{"compound": "HfZrTi2O8", "space_group": "C222, #21", "system": "+1% [010] uniaxial strain", "method": "PBEsol", "largest O–ligand distance in the first coordination shell [Å]": 2.170, "mean transverse strain ε_trans [%]": -0.311}
{"compound": "Ge2N2O", "space_group": "Cmc21", "system": "+1% biaxial strain in the (001) plane", "method": "PBE", "largest O–ligand distance in the first coordination shell [Å]": 1.797, "out-of-plane strain ε⊥ for the (001) orientation [%]": -0.213}
{"compound": "LaTiNO2", "space_group": "Pmma", "system": "at 10 GPa", "method": "r2SCAN", "largest O–ligand distance in the first coordination shell [Å]": 2.032, "ΔV/V0 [%]": -4.549}
{"compound": "Hf2SnSiO8", "space_group": "P-1", "system": "-1% biaxial strain in the (010) plane", "method": "PBEsol", "largest O–ligand distance in the first coordination shell [Å]": 2.126, "out-of-plane strain ε⊥ for the (010) orientation [%]": 0.807}
{"compound": "GaVO4", "space_group": "Pmc21", "system": "-3% biaxial strain in the (001) plane", "method": "PBE", "largest O–ligand distance in the first coordination shell [Å]": 1.963, "out-of-plane strain ε⊥ for the (001) orientation [%]": 3.067}
{"compound": "KCrO2", "space_group": "C2/m, #12", "system": "-1% (100) biaxial strain", "method": "PBEsol", "largest O–ligand distance in the first coordination shell [Å]": 2.021, "out-of-plane strain ε⊥ for the (100) orientation [%]": 0.855}
{"compound": "SnSi3O8", "space_group": "Cmmm, #65", "method": "PBE", "largest O–ligand distance in the first coordination shell [Å]": 2.191}
{"compound": "GeSiN2O", "space_group": "P2_1, #4", "method": "PBEsol", "remark": "doubtful", "largest O–ligand distance in the first coordination shell [Å]": 1.779}
{"compound": "MgZnGeO4", "space_group": "Imma", "system": "+1% uniaxial strain along [100]", "method": "PBEsol", "largest O–ligand distance in the first coordination shell [Å]": 2.146, "mean transverse strain ε_trans [%]": -0.280}
{"compound": "Ba3Ti2SnO9", "space_group": "Cmmm, #65", "method": "r2SCAN", "largest O–ligand distance in the first coordination shell [Å]": 2.082}
{"compound": "LaScAl2O6", "space_group": "Imm2", "system": "at 4.5 GPa", "method": "PBEsol", "largest O–ligand distance in the first coordination shell [Å]": 2.128, "ΔV/V0 [%]": -2.134}
{"compound": "CuBiO2", "space_group": "Immm", "system": "-2.25% biaxial strain in the (010) plane", "method": "r2SCAN", "largest O–ligand distance in the first coordination shell [Å]": 1.804, "out-of-plane strain ε⊥ for the (010) orientation [%]": 1.188}
{"compound": "monoclinic BaBiO3", "space_group": "C2/m, #12", "system": "+2.4% (010) biaxial strain", "method": "r2SCAN", "largest O–ligand distance in the first coordination shell [Å]": 2.365, "out-of-plane strain ε⊥ for the (010) orientation [%]": -1.857}
{"compound": "InCu3O2", "space_group": "P2, #3", "system": "+1.2% (001) biaxial strain", "method": "PBE", "largest O–ligand distance in the first coordination shell [Å]": 1.893, "out-of-plane strain ε⊥ for the (001) orientation [%]": -2.065}
{"compound": "Ta3SbO10", "space_group": "Pmm2, #25", "method": "PBEsol", "largest O–ligand distance in the first coordination shell [Å]": 2.218}
{"compound": "Zn2As2O7", "space_group": "C2/m", "system": "+2% biaxial strain in the (010) plane", "method": "r2SCAN", "largest O–ligand distance in the first coordination shell [Å]": 1.725, "out-of-plane strain ε⊥ for the (010) orientation [%]": -2.244}
{"compound": "Zn4S3O", "space_group": "Cm", "system": "-1.2% biaxial strain in the (010) plane", "method": "PBEsol", "largest O–ligand distance in the first coordination shell [Å]": 2.114, "out-of-plane strain ε⊥ for the (010) orientation [%]": 1.151}
{"compound": "orthorhombic tridymite (SiO2)", "space_group": "C222_1, #20", "method": "PBE", "largest O–ligand distance in the first coordination shell [Å]": 1.626}
{"compound": "Au2O3", "space_group": "Fdd2, #43", "method": "PBEsol", "largest O–ligand distance in the first coordination shell [Å]": 2.063}
{"compound": "TiSO5", "space_group": "Pnma, #62", "system": "-1% [010] uniaxial strain", "method": "PBEsol", "largest O–ligand distance in the first coordination shell [Å]": 1.785, "mean transverse strain ε_trans [%]": 0.263}
{"compound": "Ga3AlO6", "space_group": "Cm", "system": "-1.5% uniaxial strain along [001]", "method": "PBE", "largest O–ligand distance in the first coordination shell [Å]": 2.091, "mean transverse strain ε_trans [%]": 0.455}
{"compound": "LuNbO4", "space_group": "P2/c", "system": "-0.75% biaxial strain in the (001) plane", "method": "r2SCAN", "largest O–ligand distance in the first coordination shell [Å]": 1.948, "out-of-plane strain ε⊥ for the (001) orientation [%]": 0.572}
{"compound": "Bi4Ti3O12", "space_group": "C2/m", "system": "at 4 GPa", "method": "PBE", "largest O–ligand distance in the first coordination shell [Å]": 2.832, "ΔV/V0 [%]": -4.832}
{"compound": "LaYO3", "space_group": "C2/m, #12", "system": "-3% (001) biaxial strain", "method": "r2SCAN", "largest O–ligand distance in the first coordination shell [Å]": 2.983, "out-of-plane strain ε⊥ for the (001) orientation [%]": 1.587}
{"compound": "TiVO4", "space_group": "Pmc21", "system": "-1% biaxial strain in the (001) plane", "method": "PBE", "largest O–ligand distance in the first coordination shell [Å]": 1.960, "out-of-plane strain ε⊥ for the (001) orientation [%]": 0.825}
{"compound": "TaVO5", "space_group": "P21/m", "system": "+2.4% biaxial strain in the (001) plane", "method": "PBE+D3(BJ)", "largest O–ligand distance in the first coordination shell [Å]": 2.063, "out-of-plane strain ε⊥ for the (001) orientation [%]": -2.185}
{"compound": "CdZnW2O8", "space_group": "P2, #3", "system": "+1.5% (100) biaxial strain", "method": "PBEsol", "largest O–ligand distance in the first coordination shell [Å]": 2.423, "out-of-plane strain ε⊥ for the (100) orientation [%]": -1.559}
{"compound": "V2NbMoO8", "space_group": "Cmmm", "system": "-1% biaxial strain in the (100) plane", "method": "PBE", "largest O–ligand distance in the first coordination shell [Å]": 2.027, "out-of-plane strain ε⊥ for the (100) orientation [%]": 0.333}
{"compound": "Zn2AgBiO4", "space_group": "Pmc2_1, #26", "system": "+3% (001) biaxial strain", "method": "PBEsol", "largest O–ligand distance in the first coordination shell [Å]": 2.159, "out-of-plane strain ε⊥ for the (001) orientation [%]": -1.872}
{"compound": "Ru3MnO8", "space_group": "C2/m, #12", "system": "+3% (001) biaxial strain", "method": "PBE", "largest O–ligand distance in the first coordination shell [Å]": 2.021, "out-of-plane strain ε⊥ for the (001) orientation [%]": -4.108}
{"compound": "KCoO2", "space_group": "Cmme, #67", "system": "+3% (001) biaxial strain", "method": "LDA", "largest O–ligand distance in the first coordination shell [Å]": 2.010, "out-of-plane strain ε⊥ for the (001) orientation [%]": -2.270}
{"compound": "aurivilliusite (Hg2OI)", "system": "+1.6% [100] uniaxial strain", "method": "PBE+D3(BJ)", "largest O–ligand distance in the first coordination shell [Å]": 2.189, "mean transverse strain ε_trans [%]": -0.884}